{"formula": "Ca2Ag2SiO5", "sg": "Ama2", "xc": "r²SCAN", "formation energy [eV per atom]": -2.34}
{"formula": "SrLaCuN2", "sg": "I4_1/amd, #141", "xc": "r²SCAN", "crystallographic density D_x [g/cm3]": 5.92, "energy above the convex hull of competing phases [meV/atom]": -21, "energy of cohesion [eV per atom]": 4.80}
{"formula": "CaB2H8", "sg": "C2, #5", "xc": "r²SCAN", "volume per atom [Å^3/atom]": 8.2}
{"formula": "TaReB", "sg": "Pmma, #51", "xc": "r²SCAN", "crystallographic density D_x [g/cm3]": 16.78, "energy above the convex hull of competing phases [meV/atom]": 11, "energy of cohesion [eV per atom]": 7.86, "total DOS at the Fermi energy [per eV per atom]": 0.36}
{"formula": "Tl2BaGeTe4", "sg": "I-42m, #121", "case": "(310) facet", "xc": "r²SCAN", "E_surf [J m-2]": 0.24}
{"formula": "Ba2NiAs2", "sg": "P2_1/m, #11", "xc": "the learned potential PET-OMATPES, at its own relaxed structure and not DFT's", "MLIP-relaxed volume [Å^3/atom]": 30.47, "MLIP formation energy (MLIP-relaxed structures) [eV per atom]": -0.942, "energy relative to competing phases from a machine-learning potential at its own optimized geometries [meV/atom]": 171}
{"formula": "In6B", "sg": "P-1, #2", "xc": "r²SCAN", "crystallographic density D_x [g/cm3]": 6.91, "energy of cohesion [eV per atom]": 2.89, "total DOS at the Fermi energy [per eV per atom]": 0.38}
{"formula": "ScVAsSe2", "sg": "P2/c, #13", "xc": "r²SCAN+rVV10", "largest atomic magnetic moment [Bohr magnetons]": 2.10, "μ_0M [T]": 0.00, "energy by which FM order is favored over the best competing order [meV per magnetic atom]": -72}
{"formula": "CrThO5", "sg": "Pbcn, #60", "case": "spin polarisation off", "xc": "r²SCAN+rVV10", "crystallographic density D_x [g/cm3]": 5.25, "energy of cohesion [eV per atom]": 6.26}
{"formula": "V15WFe32Al16", "sg": "Im-3m, #229", "xc": "r²SCAN", "net magnetic moment μ [μB/atom]": 0.00}
{"formula": "NaNb6Se8", "sg": "P-3, #147", "xc": "r²SCAN", "bulk modulus [GPa]": 84}
{"formula": "LiPd2Al", "sg": "I4/mmm, #139", "xc": "r²SCAN", "shear modulus G [GPa]": 48, "Young's modulus [GPa]": 129}
{"formula": "TiMo3Sn2", "sg": "P4/mmm, #123", "xc": "r²SCAN", "largest atomic magnetic moment [Bohr magnetons]": 0.89, "μ_0M [T]": 0.00, "modulus of the electron spin polarization P(E_F) [%]": 0.00, "energy by which FM order is favored over the best competing order [meV per magnetic atom]": -19}
{"formula": "BiRuTcO6", "sg": "P312", "xc": "r²SCAN", "crystallographic density D_x [g/cm3]": 7.24, "energy above the convex hull of competing phases [meV/atom]": 46, "energy of cohesion [eV per atom]": 4.90}
{"formula": "W3Ni3SiP2", "sg": "P-62m, #189", "xc": "r²SCAN", "crystallographic density D_x [g/cm3]": 12.29, "energy above the convex hull of competing phases [meV/atom]": 71, "energy of cohesion [eV per atom]": 5.82, "total DOS at the Fermi energy [per eV per atom]": 0.28}
{"formula": "Mg3Mn2O5", "sg": "I4/mmm, #139", "xc": "r²SCAN+U", "largest atomic magnetic moment [Bohr magnetons]": 4.18, "μ_0M [T]": 0.00, "energy by which FM order is favored over the best competing order [meV per magnetic atom]": -67}